Crystal	Space group	Case	Theory	Remark	Result
ScAu3	Pmmn	(001) surface, 5.0 Å film	DFT (r2SCAN)	doubtful	D(E) averaged from about 0.2 eV below to about 0.2 eV above EF 0.478 states/eV per atom
PtB	I4/mmm	(100) surface, 9.5 Å film	r²SCAN+D3(BJ)-ATM+SOC	-	D(E) averaged from about 0.2 eV below to about 0.2 eV above EF 0.283 states/eV per atom
rhombohedral Se6TaZr2	R-3, No. 148	sheet, 2 monolayers	r²SCAN+rVV10+SOC	doubtful: the average over energy may be far from the value at the Fermi level itself, and can even change the other way	D(E) averaged from about 0.2 eV below to about 0.2 eV above EF 0.411 states/eV per atom
(110) tetragonal AgPt5 surface	P4/mmm, No. 123	9.8 Å thick film	MS-PBEl	-	D(E) averaged from about 0.2 eV below to about 0.2 eV above EF 1.460 states/eV per atom
(110) cubic InY2Zn surface	Fm-3m, No. 225	10.3 Å thick film	DFT-PBEsol	doubtful	D(E) averaged from about 0.2 eV below to about 0.2 eV above EF 0.954 states/eV per atom
(110) cubic InMgNiRh surface	F-43m, No. 216	4.4 Å thick film	DFT (LDA)	-	D(E) averaged from about 0.2 eV below to about 0.2 eV above EF 0.611 states/eV per atom
ScNiAl4	P21/m	(110) surface, 3.8 Å film	AM05	doubtful	D(E) averaged from about 0.2 eV below to about 0.2 eV above EF 0.685 states/eV per atom
Ge2Sn2Sr	-	(11-20) film, around 10 Å in thickness, indices relative to the ordered structure's axes, outermost Sn exchanged for In	DFT (r2SCAN)	-	D(E) averaged from about 0.2 eV below to about 0.2 eV above EF 0.412 states/eV per atom
(11-20) rhombohedral Pd4ScSn2Y surface	R-3m, No. 166	11.6 Å thick film	DFT (r2SCAN)	-	D(E) averaged from about 0.2 eV below to about 0.2 eV above EF 0.466 states/eV per atom
(110) tetragonal InMgPt surface	I4mm, No. 107	14.7 Å thick film	mBEEF	-	D(E) averaged from about 0.2 eV below to about 0.2 eV above EF 0.350 states/eV per atom
(110) cubic AgBiMg surface	F-43m, No. 216	11.7 Å thick film	MVS	-	D(E) averaged from about 0.2 eV below to about 0.2 eV above EF 0.098 states/eV per atom
Ta5Ru	-	(010) film, about 14 Å thick ({110} on the underlying cubic axes), with Hf for the outermost Ta	DFT (LDA)	-	D(E) averaged from about 0.2 eV below to about 0.2 eV above EF 1.173 states/eV per atom
VRhNiZn	P4mm	(110) surface, 5.7 Å film	DFT-PBEsol	-	D(E) averaged from about 0.2 eV below to about 0.2 eV above EF 0.897 states/eV per atom
(110) orthorhombic CoPt3 surface	Pmmm, No. 47	6.6 Å thick film	vdW-DF	-	D(E) averaged from about 0.2 eV below to about 0.2 eV above EF 1.424 states/eV per atom; maximum local spin moment 2.064 Bohr magnetons
(110) tetragonal Al5Fe4Ir surface	P4/mmm, No. 123	6.1 Å thick film	hybrid DFT (HSE06)	-	D(E) averaged from about 0.2 eV below to about 0.2 eV above EF 0.259 states/eV per atom; spin polarisation of the electronic states near the Fermi level 6.50 %; maximum local spin moment 2.906 Bohr magnetons
(100) tetragonal Au2Sn2Sr surface	P4/nmm, No. 129	9.3 Å thick film	DFT (r2SCAN)	doubtful	D(E) averaged from about 0.2 eV below to about 0.2 eV above EF 0.506 states/eV per atom